Calculated properties

Sr-Zn-Al compound Sr₂Zn₃Al (Fmmm); r2SCAN; electron occupation of the 3d subshell per zinc atom 10; EF-referenced center of mass of the occupied Zn 3d partial DOS -7.31 eV; electron occupation of the 3p subshell per aluminum atom 3.5; EF-referenced center of mass of the occupied Al 3p partial DOS -1.54 eV
C₁₃H₉ClFNO (Cc); r²SCAN+rVV10; electron occupation of the 2p subshell per nitrogen atom 3.8; DOS-weighted average of E − E_VBM over occupied N 2p states -5.57 eV; electron occupation of the 3p subshell per chlorine atom 5.0; DOS-weighted average of E − E_VBM over occupied Cl 3p states -3.06 eV; electron occupation of the 2p subshell per fluorine atom 5.3; DOS-weighted average of E − E_VBM over occupied F 2p states -5.84 eV
lanthanum copper tin antimonide LaCu₂SnSb (P4/nmm); r2SCAN; electron occupation of the 5d subshell per lanthanum atom 2.2; EF-referenced center of mass of the occupied La 5d partial DOS -2.85 eV; electron occupation of the 4f subshell per lanthanum atom 0.2; EF-referenced center of mass of the occupied La 4f partial DOS -1.78 eV; electron occupation of the 3d subshell per copper atom 9.8; EF-referenced center of mass of the occupied Cu 3d partial DOS -3.55 eV
Cs2CaPuCl6 (Fm-3m); r²SCAN+U; electron occupation of the 5p subshell per cesium atom 6.0; DOS-weighted average of E − E_VBM over occupied Cs 5p states -10.97 eV; electron occupation of the 6d subshell per plutonium atom 1.0; DOS-weighted average of E − E_VBM over occupied Pu 6d states -6.17 eV; electron occupation of the 5f subshell per plutonium atom 6.0; DOS-weighted average of E − E_VBM over occupied Pu 5f states -0.35 eV
La2Rh3Sb2 (I213); r2SCAN; electron occupation of the 5s subshell per antimony atom 1.6; EF-referenced center of mass of the occupied Sb 5s partial DOS -9.50 eV; electron occupation of the 5p subshell per antimony atom 3.5; EF-referenced center of mass of the occupied Sb 5p partial DOS -2.81 eV
KRaGdWO6 (F-43m); r2SCAN; electron occupation of the 3p subshell per potassium atom 6.0; DOS-weighted average of E − E_VBM over occupied K 3p states -11.72 eV; electron occupation of the 5d subshell per gadolinium atom 1.3; DOS-weighted average of E − E_VBM over occupied Gd 5d states -2.59 eV; electron occupation of the 4f subshell per gadolinium atom 7.1; DOS-weighted average of E − E_VBM over occupied Gd 4f states -2.12 eV
cesium indium bromide Cs₃In₂Br₇ (I4/mmm); r²SCAN+rVV10; electron occupation of the 5p subshell per cesium atom 6.0; EF-referenced center of mass of the occupied Cs 5p partial DOS -9.16 eV; electron occupation of the 5s subshell per indium atom 1.4; EF-referenced center of mass of the occupied In 5s partial DOS -4.78 eV; electron occupation of the 5p subshell per indium atom 1.4; electron occupation of the 4p subshell per bromine atom 5.5
C16H12Br2N4Zn (P-1); r²SCAN+rVV10; electron occupation of the 1s subshell per hydrogen atom 0.7; DOS-weighted average of E − E_VBM over occupied H 1s states -5.67 eV; electron occupation of the 4p subshell per bromine atom 5.7; DOS-weighted average of E − E_VBM over occupied Br 4p states -0.51 eV